{"compound": "monoclinic Ti2MoFe", "space_group": "P2/m", "method": "PBEsol", "heat of formation [eV/atom]": -0.1}
{"compound": "monoclinic Nb2TiWS8", "space_group": "Cm", "method": "MACE-MPA-0 (machine-learned potential)", "heat of formation [eV/atom]": -0.7}